Computed values

Compound & Case & Functional & Remark & Distortion energy of the surface on adsorption [eV] & Energy cost of distorting the adsorbate from its free geometry to its adsorbed geometry [eV] & Interaction term of the adsorption energy, with adsorbate and surface in their deformed geometries [eV] & Nonlocal correlation contribution to the adsorption energy (dispersion) [eV] \\
\hline
Al(OEt)3 adsorbed on bare Cu(111) & non-dissociative adsorption, θ = 0.67 nm⁻² & r2SCAN+rVV10 & - & 0.11 & 1.19 & -3.39 & -0.80 \\
Hf(OEt)4 adsorbed on amorphous SiO2 with 4.1 Si-CH3 per nm² & non-dissociative adsorption, θ = 0.34 nm⁻² & r2SCAN+rVV10 & one small patch, and a learned potential made the glass & 0.06 & 0.25 & -1.26 & -0.69 \\